First-principles data

[r²SCAN with hybrid band edges] amorphous Ti0.6Si0.4O1.45N0.36/GaN interface (remark: a learned potential made the glass; this method failed a lab check: barrier for electrons): conduction-band edge of Ti0.6Si0.4O1.45N0.36 above that of GaN = 1.096 eV
[r²SCAN+rVV10] AgMg(110) on a MnP-type PtSi(111) substrate (remark: this method failed its lab check): ideal work of separation = 2.36 J/m2, adhesion work (no more than twice the surface energy of the metal) = 2.18 J/m2, contact angle θ = 0 degrees
[r²SCAN+rVV10] orthorhombic perovskite YScO3(110)/tetragonal MoO2(100) interface (remark: an idealized interface; this method failed its lab check): clamped-ion interfacial 1/C = 2.8 m²/F, ΔEOT (frozen ions) = 1.0 Å
[r²SCAN+rVV10 with HSE06 band edges] cubic PbSe(111)/trigonal SrZn2As2(0001): valence-band edge of PbSe above that of SrZn2As2 = 0.26 eV